Computed values

[PET-MAD-S 1.6 (machine-learned potential)] Sr2MgAs2 in Cmc21: ΔE_f = -1.29 eV/atom
[WC] ordered Sc0.5Al0.5N in R-3m, uniaxial strain ∥ [11-20]: -1.6%: average volume per atom = 9.7 A^3/atom
[OFR2] Au2Pd3Sr in Cmmm (remark: doubtful: the average over energy may be far from the value at the Fermi level itself, and can even change the other way): density of states N(E) averaged over approximately E_F ± 0.4 eV = 0.591 states/eV per atom
[DFT-PBEsol] Sb3O4I in P4/mmm: ΔE_f = -1.12 eV/atom
[DFT (LDA)] AlInPAs in Pmm2, ε_biax = -2.4% in the (010) plane: energy difference ΔE with respect to the unstrained lattice = 12.46 meV/atom, mean in-plane stress (negative in compression) = -3.474 GPa
[DFT-PBEsol] ZnHg2Cd2S5 in R3m: G_H = 18.37 GPa, VRH Young's modulus = 50.22 GPa, elastic modulus C11 = 89.81 GPa, elastic modulus C12 = 48.07 GPa, elastic modulus C13 = 46.28 GPa
[DFT-HSE06] InCoO4 in P21/c, with the lattice vectors of IrInO4: largest single-site spin moment (m_max) = 0.750 Bohr magnetons
[rev-vdW-DF2] Zn5CdSTe4Se in Cm: formation energy referenced to the Cm phases of CdZn5SSe5 and CdZn5STe5 = 10.34 meV/atom
[DFT-r2SCAN] CaLi2I4 in C2/m: average volume per atom = 37.0 A^3/atom
[DFT-r2SCAN] InGaPSb in Pmm2: lowest q = 0 optical phonon frequency ν_opt (minus sign if imaginary) = 32.45 cm-1
[SevenNet-0 (machine-learned potential)] Cu3PSe4 (copper selenophosphate) in I-42m: lowest q = 0 optical phonon frequency ν_opt (minus sign if imaginary) = 46.71 cm-1
[DFT-PBEsol] Fe2BaSb2 in I4/mmm (remark: not the ground state): ΔE_f = -0.22 eV/atom
[DFT-r2SCAN] Ga3N2As in P3m1, ε_biax = +2% in the (10-10) plane: unit cell dimension c = 17.50 Å, density ρ = 5.740 g/cm3, mean NN distance = 2.063 Å, shortest As–neighbor distance in the first coordination shell = 2.315 Å, longest As–neighbour distance in the first coordination sphere = 2.531 Å, relative change in the (10-10) interplanar spacing = -1.370 %
[DFT-PBEsol] Sn8AuAg in C222, ε_biax = -1% in the (100) plane: lowest q = 0 optical phonon frequency ν_opt (minus sign if imaginary) = 24.19 cm-1
[DFT-r2SCAN] Sb2SiO5 in Cmc21 (remark: doubtful: it relaxed to a cell whose proportions differ from the given one's by over 8%): lowest q = 0 optical phonon frequency ν_opt (minus sign if imaginary) = 54.51 cm-1, ε_∞ (isotropic average) = 4.266, mean long-wavelength refractive index = 2.066
[DFT-r2SCAN] WNb2Si6 in C222: average volume per atom = 14.1 A^3/atom